Formula  Space group  Method  Remark  Electron effective mass [m₀]
Al3 As2 P1  No. 119  mBJ  doubtful  0.37